First-principles data

Calculations on Li3OI (Pm-3m) with PBEsol yield a calculated Eg of 3.93 eV.

With LAK, we obtain for Nb2TiCN2 (I4/mmm) a calculated Eg of 0.00 eV.

Calculations on TaZr2C2 (C2/c) with r²SCAN yield a calculated Eg of 0.00 eV.

Calculations on β-RhLiO2 with TPSS yield a calculated Eg of 1.57 eV.

With HSE06, we obtain for ordered Ge0.375Si0.625 (I-42m) a calculated Eg of 1.04 eV.

Calculations on ordered CdS0.5Te0.5 (Cm) with r²SCAN yield a calculated Eg of 0.00 eV.

With HSE06, we obtain for AuAs (P4/nmm) a calculated Eg of 0.00 eV.

With HISS+SOC, we obtain for B1 HfN (uniaxially strained by +2.4% along [111]) a calculated Eg of 0.00 eV. Experiment gives unstrained HfN (Fm-3m) a band gap of 0 eV (a metal, no gap).